First-principles data

We ran r2SCAN+rVV10 on H2O2 adsorbed on bare β-Ga2O3(010) (coverage 0.73 per nm², intact) (remark: the surface is metastable, as it has a lower form; at best metastable, as a reacted form is lower in r2SCAN+rVV10) and found that its length of the shortest adsorbate-to-surface O-Ga bond is 2.07 Å, its r_min(H···O), hydrogen bond O–H···O with adsorbate as H donor is 1.64 Å, its largest O-H bond length change upon adsorption is 0.062 Å and its largest change in O-O bond length on adsorption is 0.023 Å.

We ran r2SCAN+rVV10 on atomic O adsorbed on GaN(0001), with H on three in four of the top Ga atoms (0.95 adsorbates per nm²) (remark: the slab has an unscreened polarization field; at best metastable, as a reacted form is lower in r2SCAN+rVV10; a bond of the surface opens) and found that its length of the shortest adsorbate-to-surface O-Ga bond is 1.78 Å and its length of the shortest adsorbate-to-surface O-N bond is 1.55 Å.

We ran r2SCAN+rVV10 on acetylacetone (enol) adsorbed on bare In0.5Ga0.5As(110) (coverage 0.69 per nm², intact) (remark: the alloy is an ordered stand-in) and found that its length of the shortest adsorbate-to-surface O-Ga bond is 2.08 Å, its largest C-O bond length change upon adsorption is 0.024 Å, its largest O-H bond length change upon adsorption is -0.022 Å and its largest change in C-C bond length on adsorption is -0.019 Å.

When iPrOH adsorbed on amorphous InGaZnO4 with 6.9 OH per nm² (molecular adsorption, coverage 0.86 nm⁻²) is calculated with r2SCAN+rVV10 (remark: one small patch, and a learned potential made the glass; the surface is metastable, as it has a lower form), the length of the shortest adsorbate-to-surface O-Ga bond is 2.11 Å, the r_min(H···O), hydrogen bond O–H···O with adsorbate as H donor is 1.65 Å, the largest O-H bond length change upon adsorption is 0.032 Å and the largest C-O bond length change upon adsorption is 0.017 Å.